[HSE06 on r2SCAN geometries] InGaZnO4 (R3m) with Nb on 25% of the Zn sites (3.1×10²¹ cm⁻³), crystal with Ga and Zn in separate layers, periodic array of neutral dopants, at the undoped r2SCAN lattice, no spin-orbit coupling (remark: not checked against measurements; the valence band edge is ill-defined): shift on doping of the fourth-lowest level into which the valence band edge splits (majority spin) = -0.377 eV, spectral weight of the fourth-lowest level into which the valence band edge splits (majority spin) = 21 %, shift on doping of the fifth-lowest level into which the valence band edge splits (majority spin) = 6.356 eV, spectral weight of the fifth-lowest level into which the valence band edge splits (majority spin) = 12 %